r2SCAN meta-GGA run on BiZr2O2 in I4/mmm finished: mean atomic volume = 16.3 Å^3/atom